First-principles data

| crystal | functional | remark | result |
|---|---|---|---|
| one Ne atom on free-standing graphene with a divacancy whose 4 rim atoms are replaced by O | transition-state theory on RPBE-D3(0) on r2SCAN+rVV10 geometries | not checked against measurements; rough, by a factor of ten or more; no tunnelling | log10 of the crossing frequency in s⁻¹ through a single pore from the gas at 1 bar, 25 °C -43.9; log10 of the crossing frequency in s⁻¹ through a single pore from the gas at 1 bar, 400 °C -16.1 |
| one Kr atom on free-standing graphene with a ten-atom hole (two fused rings) whose 8 rim atoms each carry one H | transition-state theory on RPBE-D3(0) on r2SCAN+rVV10 geometries | not checked against measurements; rough, by a factor of ten or more; no tunnelling | log10 of the crossing frequency in s⁻¹ through a single pore from the gas at 1 bar, 25 °C 4.1; log10 of the crossing frequency in s⁻¹ through a single pore from the gas at 1 bar, 400 °C 5.3 |
| one N2 molecule on free-standing graphene with a ten-atom hole (two fused rings) whose 8 rim atoms each carry one H | transition-state theory on r2SCAN+rVV10 | not checked against measurements; rough, by a factor of ten or more; no tunnelling | log10 of the crossing frequency in s⁻¹ through a single pore from the gas at 1 bar, 25 °C 1.6; base-10 logarithm of the per-pore translocation prefactor in s⁻¹ from the gas phase at 1 bar and 25 °C 5.6; log10 of the crossing frequency in s⁻¹ through a single pore from the gas at 1 bar, 400 °C 4.4; base-10 logarithm of the per-pore translocation prefactor in s⁻¹ from the gas phase at 1 bar and 400 °C 6.2 |
| one Xe atom on free-standing monolayer h-BN with a triangular nine-atom hole (six B and three N) whose 9 rim atoms each carry one H | transition-state theory on RPBE-D3(0) on r2SCAN+rVV10 geometries | not checked against measurements; rough, by a factor of ten or more; no tunnelling | log10 of the crossing frequency in s⁻¹ through a single pore from the gas at 1 bar, 25 °C 0.1; log10 of the crossing frequency in s⁻¹ through a single pore from the gas at 1 bar, 400 °C 3.4 |